Calculated properties

## Li2GeSe3 (space group Cc, monoclinic)
WC results
calculated direct gap E_g,dir: 1.656 eV

## LiBiOSe (space group P4/nmm), -1.5% biaxial strain in the (001) plane
HSE06 results
calculated direct gap E_g,dir: 2.300 eV

## Na2Al2OSe3 (space group C2)
HISS results
calculated direct gap E_g,dir: 4.279 eV
hole effective mass (harmonic mean over directions): 1.037 m_0
G_H: 17.09 GPa
modulus of elasticity (Hill average): 44.48 GPa
Poisson's ratio from the Hill-averaged bulk and shear moduli: 0.302
aggregate compressional wave velocity V_P: 4.247 km/s

## SnCaN2O8 (space group C2/m, monoclinic)
DD-RSH-CAM results
calculated direct gap E_g,dir: 6.990 eV